Task: estimate the hybrid DFT (HSE06) result for a Li substitutional on Ga neighboring a Sc substitutional on Ga in wurtzite gallium(III) nitride (charge 0, spin 1, about Cs symmetry, nucleus: Ga with 4 N at 1.93 to 1.96 Å, 1.96 Å from the atom with the most spin, mean of 2 alike).
Answer: ⁶⁹Ga quadrupole coupling constant 15.0 MHz, EFG asymmetry (Vxx − Vyy)/Vzz 0.16, local spin population from Voronoi analysis -0.003 electrons, s-projected spin magnetization within the atom's PAW sphere -0.005 electrons, site-projected net spin of p character (PAW sphere) -0.009 electrons and d-projected spin magnetization within the atom's PAW sphere 0.010 electrons

Q: What does hybrid DFT (HSE06) give for a Li substitutional on Ga neighboring an O monovacancy in monoclinic gallia (charge +2, spin 1, on the Ga site with 4 O at a mean 1.84 Å and the O site with 3 Ga at a mean 1.91 Å, about Cs symmetry, nucleus: Ga with 6 O at 1.92 to 2.06 Å, 2.02 Å from the atom with the most spin, mean of 2 alike) (remark: the sign means little, as η is near 1)?
A: The ⁶⁹Ga quadrupole coupling constant is 11.3 MHz and the EFG asymmetry (Vxx − Vyy)/Vzz is 0.90.